Calculated properties

the gas-phase reaction SnMe2F2 → SnMeF2 + Me by a collision-limit estimate on ωB97M(2)//PBE0-D3(BJ) (remark: not checked against measurements) -> maximum possible log10 k∞ at 200 °C, k∞ in s⁻¹ -14.0, maximum possible log10 k∞ at 300 °C, k∞ in s⁻¹ -8.3, maximum possible log10 k∞ at 400 °C, k∞ in s⁻¹ -4.3
β-Si3N4(0001) with 6.0 F and 6.0 NH per nm², recoil ejection of SiF from the surface, center-of-mass impulse on SiF along the outward normal, with its Si atom 1.28 Å below the highest atom and 3 Si-N bonds to the substrate, cell area 1.50 nm², T = 0 K by r²SCAN (remark: on a coarse k-mesh that may miss the band edges) -> theoretical pre-kick E_gap of the slab 4.95 eV
amorphous InGaZnO4 surface bearing 6.9 OH groups per nm², HfCl4 adsorbed on a full inhibitor layer of butanethiol (bound by BuSH + OH* → C4H9S* + H2O; 5.2 per nm²), in-plane cell area 1.16 nm² by transition-state theory on HSE06-D3(BJ)//r²SCAN+rVV10 (remark: not checked against measurements; one patch of a glass that a learned potential made; the slab has a lower form; with estimated vibrations) -> log10 of the molecular desorption rate constant in s⁻¹ at 150 °C 12.1
H2(a) → 2 H(a) on MoSi2(112) (tetragonal, Si termination) by rev-vdW-DF2 (remark: this method missed its lab check) -> forward activation barrier from the adsorbed reactant 0.70 eV, transition-state level on the energy profile, with the gas-phase reactant as zero 0.64 eV
gaseous Mo(NtBu)(OH)⁻, triplet, anion of: (tert-butylimido)(hydroxo)molybdenum by ωB97M-V//ωB97X-D3(BJ) (remark: the singlet is spin-contaminated, so the true gap is probably about twice this) -> singlet–triplet electronic energy gap (ES − ET) 0.42 eV
gas-phase reaction NH2Br → NH2 + Br by ωB97M-V//PBE0-D3(BJ) in PySCF (remark: not checked against measurements) -> BDE at 298 K 211.3 kJ mol⁻¹
cubic dysprosium oxide, Cl_{i} by HSE06 (remark: a lower state may be missing; the guest may have taken a host atom's site; a charge may not be stable; this method missed its lab check on levels) -> no-phonon line energy for electron trapping by the defect in charge state 0 3.96 eV, relaxation energy for electron capture in charge state 0 1.53 eV, PL peak position for radiative electron capture by the 0 charge state 2.43 eV, emission linewidth at room temperature for electron capture by the 0 charge state 0.74 eV
a 4-atom Ru cluster on Rh(111), unreacted with the surface by PBEsol (remark: the same calculation in r2SCAN+rVV10 missed its lab check; its magnetic state differs between methods) -> energy of the heaped or upright form less the flat-lying form 1.37 eV